Calculated properties

HSE06 hybrid DFT run on AlSn₄, film, in (001) orientation,, around 13 angstroms thick, outermost tin swapped out for germanium finished: WF = 4.30 eV
mBEEF run on SrNiSi₂(112̄0) surface in R3m, #160, 3.9 Å slab finished: WF = 3.50 eV
WC run on V2RhPt3 in Pmm2, (110) surface, 4.4 Å film finished: WF = 5.05 eV
optB86b-vdW run on IrGeP(110) surface in Pmn2₁, #31, 10.1 Å slab finished: WF = 4.99 eV
HSE06 hybrid DFT run on ScPd₅Zn₄(101) surface in P4/mmm, #123, 9.3 Å slab finished: WF = 4.07 eV
DFT (PBEsol) run on AuSn₄, film, in (001) orientation,, around 10 angstroms thick, outermost tin swapped out for indium finished: WF = 3.92 eV
r2SCAN meta-GGA run on HfAg, (001) film, about 13 Å thick finished: WF = 4.38 eV
DFT (PBEsol) run on Cu₈P(100) surface in I4/mmm, #139, 3.8 Å slab finished: WF = 4.34 eV
r2SCAN meta-GGA run on Sc₄ZrZn(110) surface in P4/mmm, #123, 9.1 Å slab finished: WF = 3.11 eV
r2SCAN meta-GGA run on Co₂CuAl₄(101) surface in I4/mmm, #139, 11.0 Å slab finished: WF = 4.21 eV
DFT (PBEsol) run on Mg₄NbRh₅(101) surface in P4/mmm, #123, 12.2 Å slab finished: WF = 3.85 eV
SG4 run on NbRuNiAl(110) surface in F4̄3m, #216, 10.7 Å slab finished: WF = 4.35 eV
DFT (PBEsol) run on Sc6SiS5 in C2/m, (010) surface, 11.0 Å film finished: WF = 3.09 eV
r2SCAN meta-GGA run on Cr₅Ir(110) surface in P4/mmm, #123, 8.0 Å slab (remark: doubtful) finished: WF = 4.96 eV
BEEF-vdW run on Ca₄In₂O(110) surface in I4₁/amd, #141, 8.6 Å slab finished: WF = 3.08 eV
r2SCAN meta-GGA run on Ni8SnAs2 in P-1, (001) surface, 18.0 Å film finished: WF = 4.84 eV